DFT results

Compound	Space group	Case	Method	Result
PS	C2/c	at a pressure of 3 GPa	HSE06+D3	longest center-to-vertex distance in the P coordination polyhedron 2.317 Å; dilatation ΔV/V -18.81 %
POFCl2	P21/c	at 4 GPa	r²SCAN+D3(BJ)	longest center-to-vertex distance in the P coordination polyhedron 1.531 Å; dilatation ΔV/V -18.47 %
AlB3P4	Cm	(010)-plane biaxial strain: +1.6%	DFT-r2SCAN	longest center-to-vertex distance in the P coordination polyhedron 2.327 Å; out-of-plane strain normal to (010) -0.484 %
In2Al3As3P2	Imm2	at a pressure of 8 GPa	DFT-r2SCAN	longest center-to-vertex distance in the P coordination polyhedron 2.466 Å; dilatation ΔV/V -8.617 %
2-manganese tetraphosphide	-	(010)-plane biaxial strain: +2%	DFT-HSE06	longest center-to-vertex distance in the P coordination polyhedron 2.359 Å; out-of-plane strain normal to (010) -0.530 %
Al2PSb	Pmc21	-	DFT-r2SCAN	longest center-to-vertex distance in the P coordination polyhedron 2.422 Å
Ba4PtP	P2/m	(010)-plane biaxial strain: -1%	DFT-r2SCAN	longest center-to-vertex distance in the P coordination polyhedron 3.173 Å
Cd3In2GaP3Se3	Cm	(010)-plane biaxial strain: +0.8%	DFT-HSE06	longest center-to-vertex distance in the P coordination polyhedron 2.583 Å; out-of-plane strain normal to (010) -0.588 %
AuPS2	Pm	(100)-plane biaxial strain: +2%	HSE06+D3	longest center-to-vertex distance in the P coordination polyhedron 2.289 Å; out-of-plane strain normal to (100) -1.504 %
Ga3Al2N4P	Cm	(010)-plane biaxial strain: +1%	DFT-r2SCAN	longest center-to-vertex distance in the P coordination polyhedron 2.290 Å; out-of-plane strain normal to (010) -0.492 %
alpha-cadmium diphosphide	-	(001)-plane biaxial strain: +2.4%	DFT-HSE06	longest center-to-vertex distance in the P coordination polyhedron 2.212 Å; out-of-plane strain normal to (001) -2.224 %
InAlPAs	Pmm2	+3% biaxial strain in the (001) plane	DFT-r2SCAN	longest center-to-vertex distance in the P coordination polyhedron 2.577 Å; out-of-plane strain normal to (001) -3.230 %
In3GaAlP5	Cm	at a pressure of 4 GPa	DFT-r2SCAN	longest center-to-vertex distance in the P coordination polyhedron 2.526 Å; dilatation ΔV/V -4.653 %
Al6P5As	C222	at a pressure of 3 GPa	DFT-r2SCAN	longest center-to-vertex distance in the P coordination polyhedron 2.353 Å; dilatation ΔV/V -3.125 %
BaP3	C2/m	(100)-plane biaxial strain: +3%	DFT-r2SCAN	longest center-to-vertex distance in the P coordination polyhedron 2.240 Å; out-of-plane strain normal to (100) -2.447 %
KNa2POS3	Cm	at a pressure of 1.5 GPa	DFT-r2SCAN	longest center-to-vertex distance in the P coordination polyhedron 1.531 Å; dilatation ΔV/V -5.592 %
ordered NbAs0.125P0.875	Cmm2	-	DFT-r2SCAN	longest center-to-vertex distance in the P coordination polyhedron 2.566 Å
AlB2P2As	Imm2	+1% biaxial strain in the (100) plane	DFT-HSE06	longest center-to-vertex distance in the P coordination polyhedron 2.058 Å; out-of-plane strain normal to (100) -0.352 %
Ga3AlP2Sb2	Cmm2	uniaxially strained by +4.5% along [001]	DFT-HSE06	longest center-to-vertex distance in the P coordination polyhedron 2.447 Å; ⟨ε⊥⟩ -1.254 %
Sc6As2PSe3	C2/m	uniaxially strained by -1.2% along [100]	DFT-r2SCAN	longest center-to-vertex distance in the P coordination polyhedron 2.718 Å; ⟨ε⊥⟩ 0.277 %
Ga3AlPN3	Pm	uniaxially strained by +1.6% along [100]	DFT-r2SCAN	longest center-to-vertex distance in the P coordination polyhedron 2.290 Å; ⟨ε⊥⟩ -0.304 %
yavapaiite-type BaHfP2O8	-	uniaxially strained by -0.75% along [001]	DFT-r2SCAN	longest center-to-vertex distance in the P coordination polyhedron 1.552 Å; ⟨ε⊥⟩ 0.208 %
molybdenum diphosphide	C2/m	at a pressure of 3 GPa	DFT-r2SCAN	longest center-to-vertex distance in the P coordination polyhedron 2.732 Å; dilatation ΔV/V -1.568 %
Ti4PAsBiSb	P2/m	+3% biaxial strain in the (001) plane	DFT-r2SCAN	longest center-to-vertex distance in the P coordination polyhedron 2.465 Å; out-of-plane strain normal to (001) -2.736 %